Simulation summary

According to LAK on r²SCAN geometries, an O atom (bonded to 1 In, 1 Ga and 2 Zn; 3.21 Å from the defect) at an O vacancy (charge +2; the missing O was bonded to 2 Ga and 1 Zn; nearest metals Ga at 2.1 Å, Zn at 2.2 Å, Ga at 2.6 Å, Zn at 3.0 Å and In at 3.2 Å) in amorphous InGaZnO4 (a-InGaZnO4) (remark: such values missed their lab check; a learned potential made the glass) has a C_Q(¹⁷O) of -2.66 MHz.
At the HSE06 on r²SCAN geometries level, an O atom (bonded to 3 In and 1 Ga at 1.99 to 2.21 Å) in amorphous indium gallium zinc oxide with an atomic ratio of In:Ga:Zn = 4:2:3 (defect-free, melt-quenched sample 4) (remark: such values missed their lab check; a learned potential made the glass) shows a C_Q(¹⁷O) of 2.02 MHz.
According to r2SCAN meta-GGA, an O atom (bonded to 1 Ga and 2 Zn; 2.87 Å from the defect) at an O vacancy holding one H (charge -1; as H on metal; the missing O was bonded to 3 In and 1 Zn; nearest metals Zn at 1.9 Å, In at 2.2 Å, In at 2.2 Å, In at 2.8 Å and Zn at 3.5 Å) in amorphous indium gallium zinc oxide with an atomic ratio of In:Ga:Zn = 2:1:1 (remark: such values missed their lab check; a learned potential made the glass; it may ionize in a larger cell; metals trap two of the electrons, and in HSE06 such forms are almost never as stable as charge +1) has a C_Q(¹⁷O) of -4.99 MHz and an asymmetry parameter of the nuclear quadrupole interaction of 0.74.
At the LAK on r²SCAN geometries level, an O atom (bonded to 1 In, 1 Ga and 2 Zn; 3.01 Å from the defect) at interstitial H (charge -1; as H on metal; nearest metals Zn at 1.6 Å, In at 2.3 Å, In at 2.6 Å, Ga at 3.4 Å and In at 3.6 Å) in amorphous In-Ga-Zn oxide (In:Ga:Zn = 2:2:1) (remark: such values missed their lab check; a learned potential made the glass; usually not the lowest form at this charge) shows a C_Q(¹⁷O) of 2.22 MHz.